First-principles data

* breithauptite (NiSb), DFT-r2SCAN optimised crystal structure: DFT (r2SCAN) ballistic conductance per area (across the (0001) plane) 0.787 ×10¹⁵ S/m², ballistic conductance per area (across the (10-10) plane) 0.757 ×10¹⁵ S/m², ballistic conductance per area (across the (11-20) plane) 0.760 ×10¹⁵ S/m², ballistic conductance per area (across the (10-11) plane) 0.736 ×10¹⁵ S/m²
* elementary step HCHO* → CH2* + O* on F-covered Ir(111) with 13.6 preadsorbed F atoms per nm², lateral cell area: 1.03 nm²: r2SCAN+rVV10//rev-vdW-DF2 (remark: the same calculation in rev-vdW-DF2 missed its lab check on clean surfaces' barriers; the barrier may be too high, as the path starts above the reactants' lowest state; the clean surface's value is doubtful) energy of the transition state less that on the clean surface, both relative to the gas -0.08 eV
* a-In–Ga–Zn–O with cation ratio In:Ga:Zn = 2:2:1, In atom (bonded to 6 O; 2.70 Å from the defect) at interstitial H (charge +1; as a hydroxyl; nearest metals Zn at 2.4 Å, Zn at 2.6 Å, In at 2.7 Å, In at 2.7 Å and In at 2.8 Å): HSE06 on r2SCAN geometries (remark: such values missed their lab check, which had only other elements; a learned potential made the glass) quadrupole coupling C_Q of ¹¹⁵In -159 MHz
* orthorhombic Si2N2O in Cmc21, (V_N–H_i) defect complex, charge +1, spin 1/2, about C1 symmetry, nucleus: Si with 1 O at 1.60 Å and 2 N at 1.69 to 1.71 Å, with the most spin: DD-PBE0 on HSE06 geometries (remark: this charge is never the stable one; the isotropic part lacks core polarization) isotropic ²⁹Si hyperfine coupling a -328 MHz, axial ²⁹Si hyperfine coupling b (A∥ = a + 2b) -30.0 MHz
* CO* → C* + O* on CO-precovered Mo(110) (7.1 CO/nm²), lateral cell area: 1.12 nm²: harmonic transition-state theory on rev-vdW-DF2 (remark: this method missed its lab check on clean surfaces' barriers; the barrier may be too high, as the path starts above the reactants' lowest state; any barrier to entering the layer is left out) log10 of the reaction probability per collision from the gas (300 °C, if the layer doesn't block it) -0.2
* alpha-quartz SiO2 in P3221, (C_Si–O_i) defect complex, charge -1, spin 1/2, about C1 symmetry, nucleus: Si with 4 O at 1.58 to 1.63 Å, 3.59 Å from the atom with the most spin: PBEsol on HSE06 geometries (remark: this charge is never the stable one) net spin on the atom (in its Voronoi cell) 0.002 electrons
* amorphous In2O3, O atom (neighbours In at 2.06 Å (which has 4 O), In at 2.21 Å (4 O), In at 2.24 Å (5 O); 2.84 Å from the defect) at an O vacancy (charge 0; the missing O was bonded to 3 In; nearest metals In at 1.7 Å, In at 2.0 Å, In at 2.6 Å, In at 3.8 Å and In at 3.8 Å), 1 eV broadening, energy scale calibrated to ZnO's measured peak: r2SCAN with half a core hole (remark: such values missed their lab check; a learned potential made the glass; it may ionize in a larger cell) onset of the O K-edge absorption (where the cross-section reaches 0.25 Mb) 530.04 eV, centroid of the O K-edge absorption (over 528 to 548 eV) 537.96 eV, peak energy of the O K-edge absorption (1st of 5 peaks) 531.2 eV, peak energy of the O K-edge absorption (2nd of 5 peaks) 535.1 eV, peak energy of the O K-edge absorption (3rd of 5 peaks) 536.7 eV, peak energy of the O K-edge absorption (4th of 5 peaks) 542.0 eV
* copper (111) surface, bare before adsorption, with 1.5 × 10¹⁴ I atoms/cm² adsorbed, A = 0.66 nm² per surface cell: r2SCAN+rVV10 (remark: from a provisional projection) mean ICOHP of the intact back bonds to Cu before the modification (surface Cu bonded to 1 I of the added atoms) -0.86 eV, mean ICOHP of the intact back bonds to Cu after the modification (surface Cu bonded to 1 I of the added atoms) -0.82 eV
* β-Si3N4, (Si_N–V_N) defect complex, 3-fold Si-coordinated N site (mean distance 1.73 Å) and 3-fold Si-coordinated N site (mean distance 1.74 Å), total magnetic moment 1 μB for q = +1 and 0 μB for q = 0, metastable configuration for q = +1: HISS (remark: such values missed their lab check) emission width at 0 K (electron capture at charge +1) 0.63 eV, emission width at 0 K (hole capture at charge 0) 0.55 eV
* clean ruthenium (0001) surface, reaction HfCp(OMe)3 → C8H13HfO3* + H* (by C-H scission; HfCp(OMe)3 = (cyclopentadienyl)trimethoxohafnium) at a full inhibitor layer of (dimethylamino)trimethylsilane (bound by SiMe3(NMe2) → SiC5H14N* + ½ H2; 1.9 per nm²), slab cell with a surface area of 1.57 nm²: optB88-vdW//r2SCAN+rVV10 (remark: not checked against measurements; the inhibitors move aside, over an unknown barrier) transition-state energy (relative to the separated reactants) 0.56 eV, activation barrier (from the adsorbed state) 1.28 eV, shift of the transition-state energy by the inhibitor (inhibited less uninhibited surface, each at its best site) 2.38 eV, reaction energy (from the separated reactants to the adsorbed products) -0.21 eV
* Ge(111)-2×2 with adatoms, otherwise clean, reaction Cl* + H* → HCl(g) (recombinative desorption) at an adatom and the nearest rest atom (Ge-Cl and Ge-H), lateral cell area of 1.66 nm²: r2SCAN+rVV10 (remark: this method missed its lab check on barriers) activation barrier 1.27 eV, reverse barrier (from the adsorbed products) 0.11 eV, overall barrier (largest rise from any state to a later one, desorption included) 1.46 eV
* gas-phase reaction AlMe2(Me-amd) → AlMe(Me-amd) + Me, Me-amd: N,N'-dimethylacetamidinato: PBE0-D3(BJ) (remark: not checked against measurements) bond dissociation enthalpy at 298 K 343.0 kJ/mol, reaction entropy at 298 K and 1 bar 160 J/(mol K)
* amorphous InGaZnO4 (cooled at 270 K/ps), O atom (bonded to 2 In and 1 Ga at 1.86 to 2.11 Å), defect-free, quenched sample 3: HSE06 on r2SCAN geometries (remark: such values missed their lab check; a learned potential made the glass) quadrupole coupling C_Q of ¹⁷O 4.65 MHz
* hydrogen-terminated silicon (100) in the 2×1 reconstruction (one H at each end of every dimer), one impact of a neutral 25 eV Ar atom, incident along the normal, on a line that passes 0.35 Å from H 1.4 Å above the top and 0.28 Å from Si at the top, slab at 0 K, depths below the host's highest atom, negative above it: r2SCAN molecular dynamics (remark: one trajectory, not a mean) distance from the projectile to its nearest atom (at 34.7 fs) 1.63 Å, distance from the projectile to its nearest atom (at 56.9 fs) 2.47 Å, distance from the projectile to its nearest atom (at 116.4 fs) 2.98 Å, distance from the projectile to its nearest atom (at 182.6 fs) 2.55 Å, distance from the projectile to its nearest atom (at 291.3 fs) 2.87 Å, distance from the projectile to its nearest atom (at 353.5 fs) 3.27 Å
* gaseous AlH2(iBu), name: dihydrido(isobutyl)aluminium: PBE0-D3(BJ)//ωB97X-D3(BJ) vertical ionization energy 9.42 eV, adiabatic ionization energy 8.47 eV
* free-standing HfO2 slab (parent phase: polar orthorhombic Pca21, orientation: (111), cation layers: 3), 4 adsorbed H2O per face in a 45 Å² cell, negative face given 1 H⁺ taken from the positive face, polar direction c: r2SCAN+rVV10 (remark: not checked against measurements) mean bond length of O bound to 3 cations (at the polarization's negative face) 2.11 Å, mean Bader charge of O bound to 3 cations (at the polarization's negative face) -1.32 e, mean bond length of O bound to 4 cations (at the polarization's negative face) 2.17 Å, mean Bader charge of O bound to 4 cations (at the polarization's negative face) -1.33 e, mean bond length of OH bound to 1 cation (at the polarization's negative face) 2.16 Å, mean Bader charge of OH bound to 1 cation (at the polarization's negative face) -0.69 e
* vacancy of Sn beside a vacancy of S in free-standing monolayer 1T-SnS2: r2SCAN+rVV10 (remark: one charge is never the lowest in HSE06 (negative U); such values missed their lab check) transition level above valence band (+2/+1) 0.72 eV, transition level below conduction band (+2/+1) 1.23 eV, transition level relative to the vacuum level (+2/+1) -6.39 eV, transition level above valence band (+1/0) 0.61 eV, transition level below conduction band (+1/0) 1.34 eV, transition level relative to the vacuum level (+1/0) -6.50 eV
* tetragonal rutile SnO2, Ga_Sn, charge +1, spin 1, about C2v symmetry, nucleus: Sn with 6 O at 2.06 to 2.07 Å, 4.68 Å from the atom with the most spin, mean of 2 alike: hybrid DFT (HSE06) net spin on the atom (in its Voronoi cell) 0.000 electrons
* orthorhombic MoN in Pnma, Co_N: RPBE on r2SCAN geometries (remark: not checked against measurements; the perfect host can distort, which makes this less sure) solution energy (against bulk Co and N2) 3.63 eV
* hybrid organosilica glass (SiCOH) with CH2 substituted for one in four bridging oxygens (simulation cell Si32C16O48H32), one Ne atom, at rest in the deepest energy well of a single cell, centered 2.53 Å from the closest atom of the undisturbed matrix, with a closest contact of 2.58 Å between Ne and H: r2SCAN+rVV10 (remark: the glass is a bond-switching model) harmonic wavenumber of the guest with the glass held still (highest mode) 70 cm-1, harmonic wavenumber of the guest with the glass held still (2nd highest mode) 50 cm-1, harmonic wavenumber of the guest with the glass held still (3rd highest mode) 40 cm-1
* molybdenite (MoS2) in P63/mmc, (O_S–V_S) defect complex, 2H polytype, at the measured lattice, charge 0, C3v symmetry, local vibrational mode: the highest of 2: DFT (r2SCAN) isotope shift of the harmonic wavenumber (¹⁸O in place of ¹⁶O at the defect's O) -26.3 cm-1
* 180-degree domain wall lying in (010) in ferroelectric Pca21 Hf0.5Zr0.5O2, with the tetragonal pattern kept and the polar layers in register, cations ordered in planes that alternate along b: r2SCAN+rVV10 (remark: not checked against measurements) computed band gap (of a single domain, on the supercell's k-mesh) 4.6 eV, computed band gap (with the walls, on the supercell's k-mesh) 4.4 eV, valence band edge relative to a single domain's 0.13 eV, conduction band edge relative to a single domain's 0.01 eV
* a-GaZnO (Ga:Zn = 1:5), O atom (neighbours Zn at 1.91 Å (which has 3 O), Zn at 2.01 Å (4 O), Zn at 2.05 Å (4 O), Zn at 2.08 Å (4 O); 3.82 Å from the defect) at an O vacancy holding one H (charge 0; as H on metal; the missing O was bonded to 5 Zn; nearest metals Zn at 2.0 Å, Zn at 2.2 Å, Zn at 2.2 Å, Zn at 2.4 Å and Zn at 2.4 Å): DFT (r2SCAN) (remark: not checked against measurements; a learned potential made the glass; it may ionize in a larger cell; this form is never the stable one in HSE06) isotropic ¹⁷O hyperfine coupling -48.1 MHz, principal ¹⁷O hyperfine value (smallest in size) -37.8 MHz, principal ¹⁷O hyperfine value (middle in size) -38.1 MHz, principal ¹⁷O hyperfine value (largest in size) -68.4 MHz
* aqueous [FeCl(OH)(H2O)4], octahedral, quintet: B3LYP-D4/C-PCM with 12 explicit outer waters mean bond length from Fe to Cl 2.551 Å, mean bond length from Fe to hydroxide 2.011 Å, mean bond length from Fe to water 2.230 Å, number of hydrogen bonds donated to the outer waters 9, number of hydrogen bonds accepted from the outer waters 7
* C-type Y2O3, Er_Y, Wyckoff position 24d, 6 O neighbors, mean distance 2.28 Å, chemical potentials referenced to the elemental phases (Δμ_i = 0): hybrid DFT (HSE06) (remark: a hybrid suits this metal reservoir poorly; the guest's 4f shell is frozen; not checked against measurements) formation energy with Fermi level in mid gap 0.19 eV, most stable charge with Fermi level in mid gap 0.00 e, formation energy with Fermi level at valence band top (charge 0) 0.19 eV
* rhombohedral LiTaO3 in R3c, LiNbO3-type, uniaxial tension along [0001], other stress components relaxed: DFT (r2SCAN) transverse strain (perpendicular to the load and to [2-1-10], at 1% tensile strain) -0.3 %, transverse strain (perpendicular to the load and to [2-1-10], at 2.5% tensile strain) -0.7 %, transverse strain (perpendicular to the load and to [2-1-10], at 5% tensile strain) -1.3 %, transverse strain (perpendicular to the load and to [2-1-10], at 7.5% tensile strain) -1.8 %, transverse strain (perpendicular to the load and to [2-1-10], at 10% tensile strain) -2.3 %, transverse strain (perpendicular to the load and to [2-1-10], at 12.5% tensile strain) -2.7 %
* OH-covered Cu2O(100) (5.6 bridging OH per nm²), a model for native Cu oxide, Mo(CO)6 adsorbed, surface cell area 1.43 nm², p = 10 Pa: transition-state theory on rev-vdW-DF2//r2SCAN+rVV10 (remark: not checked against measurements) log10 of the equilibrium fractional coverage by the intact molecule, ignoring reactions (250 °C) -9.9
* cleavage of the Si-N bond in Si(OH)3-NH2 (Si3N4 cluster model) by aqueous HF in the presence of acetic acid, explicit solvation by 3 extra waters, 1 molar etchant in preassociated form, associative channel: r2SCAN-D4/SMD//B3LYP-D4 (remark: this method missed its lab check; ωB97M-V's Si-N barriers are far below those from measured etch rates) Gibbs energy barrier at 25 °C (largest rise from the reactants or any minimum reached first) 14.2 kJ/mol, log10 of the Eyring rate per bond in s⁻¹ (25 °C, 1 mol/L of preassociated etchant) 10.3
* clean AlN(10-10) surface, C atom (in CH3; bonded to 3 H, and to Al of the surface) of reacted SiMe3(NMe2) (split into C4H12NSi (on Al and N) and CH3 (on Al)), θ = 1.08 nm⁻²: PBEsol ΔSCF on r2SCAN+rVV10 geometries (remark: not checked against measurements; other products may be lower) core-level C 1s binding-energy shift (relative to C bonded to 3 H and Si in gaseous SiMe3(NMe2)) -1.64 eV
* O-site vacancy in amorphous quaternary In–Ga–Zn–O, In:Ga:Zn = 4:1:1, avg. over sites: HSE06 (relaxed in HSE06) (remark: a learned potential made the glass; not checked against measurements) lowest single-hop barrier (charge +2, the vacancy moves) 0.58 eV
* a-InGaO (In:Ga = 3:1), Ga atom (neighbours O at 1.83, 1.84 and 1.88 Å; nearest metal In at 3.14 Å; 1.79 Å from the defect) with the most spin in its sphere at an O vacancy (charge +1; the missing O was bonded to 2 In and 1 Ga; nearest metals Ga at 1.8 Å, In at 2.1 Å, In at 2.7 Å, In at 2.9 Å and In at 3.7 Å): HSE06 on r2SCAN geometries (remark: not checked against measurements; a learned potential made the glass; this method's Ga and In couplings were 30 to 70% too small in two measured radicals; the isotropic part lacks core polarization; this form is never the stable one in HSE06) isotropic ⁶⁹Ga hyperfine coupling 1797 MHz, principal ⁶⁹Ga hyperfine value (smallest in size) 1727 MHz, principal ⁶⁹Ga hyperfine value (middle in size) 1729 MHz, principal ⁶⁹Ga hyperfine value (largest in size) 1934 MHz
* gas-phase reaction Hf(CH3)2Cp2 + SiH(OSiH3)3 → HfH(CH3)2Cp + Si(OSiH3)3(cyclo[CHCHCHCHCH]), second reactant: a molecular model of a hydride; surface modeled: silica: ωB97X-D3(BJ) Hf-C distance (reacting bond in the first reactant) 2.50 Å, Hf-C Mayer bond order (reacting bond in the first reactant) 1.67, Hirshfeld charge on the Hf in the first reactant 0.53 e, Si-H distance (reacting bond in the second reactant) 1.47 Å, Si-H Mayer bond order (reacting bond in the second reactant) 0.97, Hirshfeld charge on the Si at the reaction site in the second reactant 0.56 e